Q: What does DFT (LDA) give for Au2Cd (Immm)?
A: The density of electronic states g(E) within roughly 0.2 eV on either side of the Fermi level is 0.288 states/eV per atom and the average electron speed at the Fermi level is 13.02 10⁵ m/s.